Within DD-r2SCANH+SOC, Ag3K3P2 (space group R-3m, No. 166) (lattice fixed to that of K3Ag3As2) is found to have a computed Eg^dir of 2.184 eV.
TiTaGaAl (space group Pmmm) was studied in PBEsol, where its polycrystalline shear wave velocity equals 2.837 km s⁻¹ and its Debye temperature (elastic) equals 376.8 K.
SnGe8Pb3 (space group Pmm2, No. 25) (P = 1 GPa) was studied in r²SCAN, where its volume per atom equals 27.7 A^3/atom.
zincblende magnesium selenide (space group F-43m, No. 216) ((110)-plane biaxial strain: -2.25%, cell clamped out of plane) was studied in PBE0, where its computed Eg^dir equals 4.443 eV. When unstrained MgSe (zinc blende, F-43m) is measured, the band gap is 4.05 eV (300 K).
MoO3-II (space group P21/m) (+1.5% biaxial strain in the (001) plane) was studied in r2SCAN+rVV10 (remark: without LO-TO splitting), where its highest-frequency Γ mode without LO–TO splitting equals 1043 1/cm. Measurements on unstrained MoO3 (α, orthorhombic, Pnma) find a highest zone-centre phonon of 995 cm⁻¹ (powder, Raman-active modes only, Raman scattering).
Within r²SCAN, Al4Ni3Fe (space group P4/mmm, No. 123) (-1.2% isotropic strain within the (100) plane) is found to have a DOS within ~0.2 eV of EF of 0.566 states/eV per atom, a strain energy per atom of 2.298 meV atom⁻¹ and an average in-plane normal stress (+ tensile, − compressive) of -2.495 GPa.
CdKP (space group P6_3/mmc, No. 194) was studied in PET-OMAD-S (machine-learned potential) (remark: without LO-TO splitting), where its highest-frequency Γ mode without LO–TO splitting equals 273 1/cm.
ZnNiY2Si2 (space group Pmm2, No. 25) (P = 7.5 GPa) was studied in HSEsol, where its computed band-gap energy equals 0.00 eV.